Simulation summary

According to r²SCAN on r²SCAN+rVV10 geometries, a free-standing (111) film of 5 cation layers cut from monoclinic (P21/c) ZrO2 (1×2 cell, bare) (remark: not checked against measurements) has a γ_surf (mean of both faces) of 1.3 J m⁻², an E − E(bulk monoclinic P21/c) of 413.3 meV per cation and an abs(E_vac(top face) − E_vac(bottom face)) of 0.00 eV.

At the LDA on r²SCAN+rVV10 geometries level, an unsupported (110) nanosheet comprising 6 cationic layers of t-Hf₀.₅Zr₀.₅O₂ (P42/nmc) (Miller indices referred to a 3.6 × 3.6 × 5.2 Å cell, alternating Hf and Zr planes, 2 O replaced by NH per 26 Å² cell on each surface) (remark: not checked against measurements; it may have no barrier to the lower form; only metastable) shows a γ_surf (mean of both faces, relative to the crystal and free NH3 and H2O at 0 K) of 3.1 J m⁻², an energy with respect to the bulk monoclinic (P21/c) phase and isolated NH₃ and H₂O molecules at 0 K of 929.7 meV per cation and a reaction energy relative to the bare film per O replaced by NH, with NH₃ consumed and H₂O released (negative if favorable) of 0.744 eV.

According to HSE06 on r²SCAN+rVV10 geometries, a substrate-free HfO₂ film 8 cation layers thick, cut parallel to the (100) plane of the non-polar Pbcn crystal (clean slab, indexed to a 4.9 × 5.7 × 5.2 Å bulk cell) (remark: not checked against measurements) has a γ_surf (mean of both faces) of 1.9 J m⁻², an E − E(bulk monoclinic P21/c) of 514.6 meV per cation, a bulk energy of the parent phase with respect to monoclinic P21/c bulk of 65.5 meV per cation and an abs(E_vac(top face) − E_vac(bottom face)) of 0.00 eV.

At the r²SCAN+rVV10 level, free-standing wz-ZnO(101̄0) (bulk space group P6_3mc, thickness of 6 cation layers) (2×1 supercell, 3 H₂O adsorbed on each surface per 34 Å² cell) (remark: this method missed its lab check) shows a γ_surf (mean of both faces, relative to the crystal and free H2O at 0 K) of -0.5 J m⁻² and a [E(slab + n H₂O) − E(bare slab) − n E(H₂O)]/n of -1.252 eV.

According to one-shot HSE06 on r²SCAN+rVV10 orbitals and geometries, a Pbcn TiO₂ (100) slab model (α-PbO₂ prototype, 6 cation layers, no substrate) (clean slab, indexed to a 4.5 × 5.5 × 4.9 Å bulk cell) (remark: not checked against measurements) has a γ_surf (mean of both faces) of 1.3 J m⁻².

According to LDA on r²SCAN+rVV10 geometries, a free-standing (010) film of 10 cation layers cut from θ (C2/m) Al2O3 (indexed on a 11.8 × 2.9 × 5.6 Å cell, bare) (remark: not checked against measurements) has a γ_surf (mean of both faces) of 2.2 J m⁻², an energy relative to the bulk α (corundum, R-3c) phase of 557.9 meV per cation, an energy of the crystal that it was cut from relative to the bulk α (corundum, R-3c) phase of 127.8 meV per cation and an abs(E_vac(top face) − E_vac(bottom face)) of 0.00 eV.

At the one-shot HSE06 on r²SCAN+rVV10 orbitals and geometries level, a free-standing (100) film of 8 cation layers cut from rock salt (Fm-3m) AlN (bare) (remark: not checked against measurements) shows a γ_surf (mean of both faces) of 1.5 J m⁻², an excess energy over wurtzite bulk (P63mc) of 502.9 meV per cation and an energy of the crystal that it was cut from relative to the bulk wurtzite (P63mc) phase of 314.4 meV per cation.

According to RPBE//rev-vdW-DF2, ZrSi₂(131) surface in Cmcm (outer planes as cut: Si/Zr/Si2/ZrSi at depths of 0.0/0.1/0.2/0.4 Å, axes: 3.7 × 14.8 × 3.7 Å) (remark: not checked against measurements) has a γ_surf of 1.4 J m⁻².